First-principles data

a TiCoSi(001) slab (No. 62) (3.4 Å film) was studied in GGA-PBE, where its near-Fermi-level density of states (DOS, window half-width ≈ 0.2 eV) equals 1.155 states/eV per atom.